Computed values

Formula & Case & Theory & Remark & Harmonic wavenumber (intensity-weighted mean) [cm-1] \\
\hline
hydroxylated α-cristobalite SiO$_2$(101) (single silanols, 4.9 OH/nm²) & band of the O-H stretch of weakly hydrogen-bonded OH bonded to Si (2 modes per cell) at the reacting site before the step O-Ru(C5H5)* + HCOOH → O-Ru(O2CH)* + CpH (earlier: RuCp2 binds at O-H and loses Cp as CpH), 1.6 nm² cell & rev-vdW-DF2 & such values missed their lab check in r2SCAN+rVV10 & 3526 \\